Computed values

| Formula | Space group | Case | Functional | Remark | Surface energy per unit area [J/m²] |
|---|---|---|---|---|---|
| MgY<sub>2</sub>Te<sub>4</sub> (010) surface | C2/m | 10.6 Å film | SCAN+rVV10 | doubtful: it includes the strain energy of another functional's geometry | 0.64 |
| PtTe (10-10) surface | P6<sub>3</sub>/mmc | 14.6 Å film | r2SCAN meta-GGA | - | 0.40 |
| Sc3AsSe2 | C2/m | (010) surface, 11.5 Å film | DFT (PBEsol) | - | 1.28 |
| CaIn<sub>2</sub>Ga<sub>2</sub> (100) surface | I4/mmm | 4.6 Å film | PET-OMat-S (machine-learned potential) | - | 0.48 |
| ZrCu<sub>3</sub> (0001) surface | P6<sub>3</sub>/mmc | 4.2 Å film | DFT (PBEsol) | - | 1.86 |
| Ba<sub>2</sub>Ag (10-10) surface | P-3m1 | 4.1 Å film | SevenNet-l3i5 (machine-learned potential) | - | 0.29 |
| Al<sub>5</sub>S<sub>8</sub> (001) surface | F-43m | 14.7 Å film | SevenNet-0 (machine-learned potential) | - | 0.06 |
| Zr<sub>3</sub>SiN (100) surface | Cmcm | 6.9 Å film | DFT (PBEsol) | - | 2.47 |
| Sc<sub>4</sub>ZrPd<sub>5</sub> (110) surface | P4/mmm | 4.6 Å film | r2SCAN meta-GGA | - | 1.25 |
| La<sub>4</sub>Pd<sub>2</sub>Ag<sub>5</sub> (100) surface | P2/m | 14.8 Å film | DFT (PBEsol) | - | 0.99 |
| Ag<sub>2</sub>Cu<sub>2</sub>In (11-20) surface | R-3m | 10.1 Å film | HSE06 hybrid DFT | doubtful: it includes the strain energy of another functional's geometry | 0.54 |
| PtCuGa4 | P4/mmm | (101) surface, 6.7 Å film | HISS+SOC | doubtful: it includes the strain energy of another functional's geometry | 0.92 |
| Co<sub>2</sub>Ni<sub>2</sub>InSb (11-20) surface | P-6m2 | 6.4 Å film | r2SCAN meta-GGA | not the ground state | 1.10 |
| Al<sub>3</sub>P<sub>2</sub>Sb (010) surface | Imm2 | 12.1 Å film | DFT (PBEsol) | - | 0.97 |
| V2PdAgS4 | P-3m1 | (11-20) surface, 6.2 Å film | DFT (PBEsol) | - | 1.20 |
| NiAgCu<sub>2</sub> (11-20) surface | R-3m | 6.6 Å film | HSE06 hybrid DFT | doubtful: it includes the strain energy of another functional's geometry | 1.14 |